Computed values

Y on Al's site next to a vacancy of Al in α-Al2O3 (space group R-3c) (charge 0, spin 1/2, about C1 symmetry, nucleus: O with 3 Al at 1.77 to 1.83 Å, 2.7 Å from the atom with the most spin) was studied in r2SCAN on HSE06 geometries (remark: a lower, rearranged state exists), where its quadrupole coupling eQVzz/h of ¹⁷O equals 3.71 MHz and its net spin on the atom (in its Voronoi cell) equals 0.031 electrons.